First-principles data

HSE06+D3 run on Ga6Al2Se5S3 (P3m1) finished: mean atomic volume = 23.9 Å3/atom
r2SCAN+rVV10 run on face-centered cubic Rn, initial space group R3̄m finished: mean atomic volume = 62.6 Å3/atom
r2SCAN+SOC run on Co₆USc₃Ge₂ (P3m1) finished: mean atomic volume = 13.9 Å3/atom
SCAN run on Ag₂PbGeO₄ (I222) finished: mean atomic volume = 14.7 Å3/atom
SG4 run on HgRbNO₃Cl₂ (P6₃/mmc) (remark: doubtful: it relaxed to a cell whose proportions differ from the given one's by over 8%) finished: mean atomic volume = 22.0 Å3/atom
r²SCAN run on Al₅BNP₃As₂ (Pm), +2% biaxial strain parallel to (100) finished: mean atomic volume = 18.2 Å3/atom
CHGNet 0.3.0+D3(BJ) (machine-learned potential) run on C16H20S2 (P-1), at 4 GPa finished: mean atomic volume = 7.1 Å3/atom
SevenNet-l3i5 (machine-learned potential) run on Ru₃CaBa₂O₉ (R3̄m) finished: mean atomic volume = 13.8 Å3/atom
Stillinger-Weber (force field) run on Zn₅Cd₂S₇ (R3m) finished: mean atomic volume = 21.1 Å3/atom
PET-OMat-S (machine-learned potential) run on PbZr₄C₂Se (P6̄m2) finished: mean atomic volume = 17.7 Å3/atom
GGA-PBEsol run on CdSr₂O₃ (I4/mmm) finished: mean atomic volume = 15.6 Å3/atom
SevenNet-l3i5 (machine-learned potential) run on InNi₂La (Pmma) finished: mean atomic volume = 19.6 Å3/atom